Computed values

At the HSE level, Si on C's site next to Si on C's site in 4H-SiC [P63mc] (4H polytype, charge +1, spin 1/2, on the hexagonal site of C and the hexagonal site of C, about Cs symmetry, nucleus: Si with 4 Si at 2.17 to 2.22 Å, part of the defect and with the most spin, mean of 2 alike) (remark: the isotropic part lacks core polarization) shows a ²⁹Si A-tensor principal component of least magnitude of -0.69 MHz, an intermediate-magnitude principal value of the ²⁹Si hyperfine tensor of 0.92 MHz and a ²⁹Si HF tensor principal value Aii (largest in magnitude) of -82.1 MHz.

According to rev-vdW-DF2, the reaction AlCl3F* → AlCl3* + F* on Al/Ru-terminated RuAl(110) (remark: this method puts whole depositions too far uphill) has a ΔE of reaction with adsorbates at infinite separation of 0.25 eV.

According to HSE, an O vacancy in the interfacial region of orthorhombic HfO2(100) on amorphous SiO2 (2.1 Å into the amorphous SiO2 from interface 2, at a site bonded to 2 Si, Fermi level at the VBM of orthorhombic HfO2, against O2 molecules) (remark: one site in one model; not converged with the cell's size; not checked against measurements) has a defect formation energy E_f for q = +2 of 2.13 eV.

At the HSE level, a Sc-for-Hf substitution paired with an O vacancy (Sc_Hf–V_O) in ordered Hf0.5Zr0.5O2 [Pc] (alloy with ordered site occupancies, energetically preferred defect structure taken separately for each charge) (remark: the supercell may bias an open shell's anisotropy; not checked against measurements) shows a change in defect formation energy at -1.5% volumetric strain under hydrostatic deformation, charge state 0 of -15 meV, a change in defect formation energy at +1.5% volumetric strain under hydrostatic deformation, charge state 0 of 7 meV, a strain-induced shift in formation energy under -2% in-plane biaxial strain on (001), charge state q = 0 of -119 meV, a strain-induced shift in formation energy under +2% in-plane biaxial strain on (001), charge state q = 0 of 43 meV, a formation energy change ΔE_form of the defect in charge state 0 (uniaxial stress ∥ [100], -1% strain) of -27 meV and a formation energy change ΔE_form of the defect in charge state 0 (uniaxial stress ∥ [100], +1% strain) of 21 meV.

At the HSE06 on r²SCAN geometries level, BP (F-43m) with 6.25% of the P atoms replaced by Te (2.7×10²¹ cm⁻³) (periodically doped with neutral impurities, r2SCAN cell parameters from before doping, excluding SOC) (remark: not checked against measurements) shows a v_doped/v_undoped (band velocity at the Fermi surface, supercell folding corrected) of 1.02, a Fermi-surface spectral weight of the unfolded band of 97 %, a Te band character at EF of 8.8 % and a projection of the pristine host band onto the atom the dopant replaces, at the Fermi surface of 3.9 %.

According to r²SCAN+rVV10, the band of the Mo-C stretch of C bonded to Mo and O (mixed with the torsion of NH2 bonded to Si; the lower in wavenumber of 2 such; one mode per cell) at the reacting site after the step Mo(CO)6 → Mo(CO)5* + CO on β-Si3N4(0001) with 6.0 NH2/nm² and 6.0 NH/nm² (cell area 1.5 nm²) (remark: not checked against measurements; the product may have lower forms; less sure, as it couples to atoms that were held) has a surface-normal component of the infrared intensity per cell of 0.0 km/mol.

According to PW6B95-D3(BJ)//ωB97X-D3(BJ), the reactant adduct in the vapor-phase ligand-exchange step MoI4 + SiH(CH3)3 → MoHI3 + SiI(CH3)3 (spin triplet) (remark: not checked against measurements) has a H_rel (298 K, separated reactants as zero) of -42.9 kJ/mol.

According to r²SCAN, an O atom (bonded to 4 In; 3.78 Å from the defect) at interstitial H (charge -1; as a hydroxyl; nearest metals In at 2.5 Å, In at 2.6 Å, In at 2.7 Å, In at 2.8 Å and In at 2.9 Å) in amorphous In2O3 (remark: not checked against measurements; a learned potential made the glass; it may ionize in a larger cell; metals trap two of the electrons, and in HSE06 such forms are almost never as stable as charge +1; includes a lasting rearrangement of the glass; without the cell's charged background, about 0.2 eV higher per unit of positive charge; with the core hole its sign may differ) has an O 1s XPS binding energy shift (initial-state approximation) referenced to the mean of all O sites in the defect-free film of 0.17 eV and an O 1s BE shift (initial state only, same atom, defective minus pristine) of 0.26 eV.